Formula & Symmetry & Theory & Energy of mixing from GaP and GaN in the R-3m structure [meV/atom] \\
\hline
Ga$_2$PN & C2/m & PET-OMAD-S (machine-learned potential) & -32.94 \\
Ga4P3N & Cm & PET-OMAD-S (machine-learned potential) & 20.35 \\